Hf3CN in Fddd, (100) surface | DFT (r2SCAN) | workfunction 3.44 eV
ScHgPb in F-43m, (110) surface | DFT (r2SCAN) | workfunction 4.15 eV
ThNi2Si2 in I4/mmm, (103) surface, no spin | DFT-PBEsol | workfunction 4.02 eV
WAlB in Cmcm, (111) surface | DFT (r2SCAN) | workfunction 4.41 eV
HfCuSi2 in P4/nmm, No. 129, (113) facet | DFT-PBEsol | workfunction 4.15 eV
Sc2B2S in P-6m2, No. 187, (0001) facet | DFT (r2SCAN) | workfunction 5.20 eV
Y2TaC2 in P-3m1, No. 164, (10-13) facet | r²SCAN+D4 | workfunction 2.84 eV
dizirconium carbide in P4_2/mnm, No. 136, (210) facet | DFT (r2SCAN) | workfunction 3.46 eV
Ca2LaNdO4 in Imma, No. 74, (110) facet | DFT (r2SCAN) | workfunction 2.69 eV
RuBe3 in I4/mmm, (100) surface | DFT (r2SCAN) | workfunction 4.48 eV
LiNiRhSb in P4/nmm, No. 129, (112) facet, ISPIN = 1 | DFT-PBEsol | workfunction 4.16 eV
Zr3GeO in Cmcm, No. 63, (010) facet | DFT (r2SCAN) | workfunction 3.51 eV
Nb8InSb in P4/mmm, No. 123, (001) facet | DFT (r2SCAN) | workfunction 4.75 eV
Li5Cu2Si2 in P-3m1, No. 164, (0001) facet | DFT (r2SCAN) | workfunction 2.62 eV
ScO in Pmmn, (031) surface | DFT (r2SCAN) | workfunction 3.30 eV
PdAg in P6_3/mmc, No. 194, (10-10) facet | DFT (r2SCAN) | workfunction 4.73 eV
Tc2Os3C in P6_3/mmc, No. 194, (0001) facet | DFT (r2SCAN) | workfunction 5.80 eV
Ti3Si in P63/mmc, (30-31) surface | DFT (r2SCAN) | workfunction 4.05 eV
Zr2Co2SnTe in Pmc21, (010) surface | r²SCAN+rVV10 | workfunction 3.34 eV
Mg3Rh3In in R-3m, No. 166, (01-12) facet | DFT (r2SCAN) | workfunction 3.96 eV
Zr6In2N in Fm-3m, No. 225, (211) facet | DFT (r2SCAN) | workfunction 3.70 eV
platinum monoboride in P-3m1, No. 164, (10-10) facet | DFT (r2SCAN) | workfunction 5.45 eV
YRe2AlC in Cmcm, No. 63, (112) facet | DFT (r2SCAN) | workfunction 4.13 eV
Sn2SbO6 in P4_2/mnm, No. 136, (110) facet | r²SCAN+rVV10 | workfunction 5.10 eV
Mo3Ir in Pm-3n, No. 223, (210) facet | DFT-PBEsol | workfunction 4.58 eV
Li2MgGa in F-43m, No. 216, (110) facet | DFT-PBEsol | workfunction 3.86 eV
TaNbN3 in R-3, No. 148, (10-14) facet | DFT (r2SCAN) | workfunction 4.64 eV
SrRh2Sb2 in P4/nmm, (101) surface | DFT (r2SCAN) | workfunction 3.20 eV
CaCu2Al in R-3m, No. 166, (10-14) facet | DFT (r2SCAN) | workfunction 3.58 eV
MnAlSi in P4/nmm, (112) surface | DFT (r2SCAN) | workfunction 4.58 eV
YThB5 in P21/c, (100) surface | DFT (r2SCAN) | workfunction 4.63 eV
CoNi2Be3 in P-3m1, (11-20) surface, no spin | DFT (r2SCAN) | workfunction 5.03 eV